r²SCAN run on CuIn2Se4 [Fd-3m] finished: α²F-weighted log-average phonon energy from r2SCAN = 10.9 meV, r2SCAN-calculated λ × mean-squared phonon energy = 39 meV²
LDA run on (001)-oriented K3In4Bi4 surface [I4/mmm] finished: work function = 2.36 eV